DFT results

[PBEsol] LaMnSbO6 in P312, +1% biaxial strain in the (0001) plane: calculated energy gap = 1.5 eV
[MACE-MPA-0 (machine-learned potential)] AgCoCuW in F-43m: formation energy per atom = 0.6 eV per atom